First-principles data

## C6H2F4O2 (space group P21/c)
r2SCAN+D3(BJ) results
remark: doubtful
volume: 10 Å³/atom

## NiMn4Ta5 (space group P4/mmm), under biaxial strain of +2% in the (001) plane
hybrid DFT (HSE06) results
computed band gap: 0.0 eV

## Lu2Pb2O5 (space group P4/mmm)
DFT (r2SCAN) results
energy of formation: -2.4 eV/atom

## Cu3KRb2P2 (space group R-3m)
MACE-MPA-0 (machine-learned potential) results
energy of formation: -0.3 eV/atom

## Ca5B3O9F (space group Cm), +6.75% shear deformation between [100] and [010]
HSEsol results
onset of strong absorption (10 per μm): 7.726 eV
reflectance at 589 nm: 6.000 %
refractive index at 589 nm: 1.649
extinction coefficient at 589 nm: 0.000
refractive index at 193 nm: 1.878
extinction coefficient at 193 nm: 0.002

## InBN2 (space group C2/m)
r2SCAN+rVV10 results
density: 5.833 g/cm³
mean distance to the nearest neighbour: 1.620 Å
lattice constant a: 12.24 Å
lattice constant b: 2.783 Å
lattice constant c: 5.585 Å
β of the conventional cell: 113.1 °

## Pb3ZnS3Se (space group R3m)
DFT-PBEsol results
energy of formation: -0.5 eV/atom

## SnHf2SSe5 (space group P3m1), under biaxial strain of -2% in the (0001) plane
PET-OMAD-S+D3(BJ) (machine-learned potential) results
volume: 22 Å³/atom

## CdPbSe2 (space group Pmmn), same cell size and shape as PbZnSe2
rev-vdW-DF2 results
shear modulus (Hill average): 17.26 GPa
Young's modulus (Hill average): 45.63 GPa
Poisson's ratio (Hill average): 0.322
longitudinal speed of sound in a polycrystal: 3.002 km/s
transverse speed of sound in a polycrystal: 1.539 km/s
elastic Debye temperature: 170.6 K

## PdCo (space group R-3m)
PBEsol+SOC results
net moment: 1.1 μB/atom
experiment: PdCo (Fm-3m): saturation moment per atom = 1.16 μB (extrapolated to 0 K and infinite field, magnetic induction)

## Co4Rh3Ni (space group P4mm), uniaxial [110] strain of -1.5%
DFT-PBEsol results
density of states within about 0.2 eV of the Fermi level: 1.440 states/eV per atom
spin polarisation near the Fermi level: -21.71 %
largest spin moment on one atom: 1.659 μB
energy relative to the unstrained cell: 1.996 meV/atom
uniaxial stress, positive in tension: -3.563 GPa

## SnCu6Rb2Ge (space group R3m)
revTPSS results
density of states within about 0.2 eV of the Fermi level: 0.289 states/eV per atom

## TiV2Si2C5 (space group P3m1)
PET-MAD-S 1.6 (machine-learned potential) results
volume: 11 Å³/atom

## GaOs6Mn (space group P-6m2)
hybrid DFT (HSE06) results
computed band gap: 0.0 eV

## IrBaSiO6 (space group P312)
PET-OMat-S (machine-learned potential) results
volume: 14 Å³/atom

## Sn2MoZrS8 (space group C2/m), uniaxial [100] strain of +2.4%
AM05 results
density of states within about 0.4 eV of the Fermi level: 0.476 states/eV per atom